Computed values

tetragonal SnBaNa$_2$O$_4$ (I$\bar{4}$2m) | r2SCAN+D3(BJ) | energy of formation: -2.12 eV per atom
trigonal Ga$_2$NbTi$_3$N$_2$ (P3m1) | BEEF-vdW | volume: 13.4 Å³ per atom
monoclinic ordered Cd$_{0.75}$Hg$_{0.25}$S$_{0.25}$Se$_{0.75}$ (Pm) | DFT (PBEsol) | shear modulus (Hill average): 15.10 GPa | Young's modulus (Hill average): 41.41 GPa | highest zone-centre vibration of the computed cell: 264.0 cm⁻¹ | energy of mixing from Cd4SSe3 and Hg4SSe3 in the Pm structure: 7.004 meV/atom | Poisson's ratio (Hill average): 0.371 | longitudinal speed of sound in a polycrystal: 3.473 km/s
tetragonal CaCs$_2$I$_4$ (I4/mmm) | r2SCAN meta-GGA | mean electron mass: 0.61 electron masses
CsNaS2 (Imm2) | GAM | hole mass (harmonic mean over directions): 2.240 m_e
monoclinic AgLi$_3$SrBa$_3$As$_4$ (Cm) | DFT (PBEsol) (remark: doubtful) | static permittivity: 27.0
trigonal ordered In$_{0.5}$Al$_{0.5}$P$_{0.25}$Sb$_{0.75}$ (P3m1) | DFT (PBEsol) | bulk modulus: 51 GPa
rhombohedral NbMgI$_4$ (R$\bar{3}$m), on the lattice of MgVI4 | DFT (PBEsol) | density of states within about 0.2 eV of the Fermi level: 0.605 states/eV per atom
monoclinic VTa$_3$C$_2$Si$_2$ (Pm) | SevenNet-l3i5 (machine-learned potential) | volume: 13.4 Å³ per atom
Zr4Hf3TiGe4 (I-42m) | PET-MAD-S 1.6 (machine-learned potential) (remark: without LO-TO splitting) | top optical phonon: 273 cm⁻¹
L12 Pt$_3$V, +2% uniaxial strain along [111] | LAK | density of states within about 0.2 eV of the Fermi level: 0.821 states/eV per atom | spin polarisation near the Fermi level: 41.92 % | largest spin moment on one atom: 1.751 μB | energy relative to the unstrained cell: 5.293 meV/atom | uniaxial stress, positive in tension: 5.687 GPa [experimental value: unstrained Pt3V (phase not stated): ordered moment 1 μB (for V, 1.7 K, atomically ordered)]
Mg3Y2Sc (P4/mmm) | DFT (PBEsol) | energy of formation: -0.07 eV per atom
PdPtAuCu2 (Cm), at 2.5 GPa | r2SCAN meta-GGA | density of states within about 0.2 eV of the Fermi level: 0.388 states/eV per atom
YMgPd6 (P4/mmm) | r2SCAN meta-GGA | energy of formation: -0.67 eV per atom
monoclinic Ta$_2$GaTiC$_4$ (P2/m) | HSEsol | density of states within about 0.2 eV of the Fermi level: 0.164 states/eV per atom
CsCl-type AlCo, +2.4% shear strain between [110] and [001] | TM | density of states within about 0.2 eV of the Fermi level: 0.424 states/eV per atom | mean Fermi velocity: 3.061 10⁵ m/s | energy relative to the unstrained cell: 3.224 meV/atom | shear stress: 3.928 GPa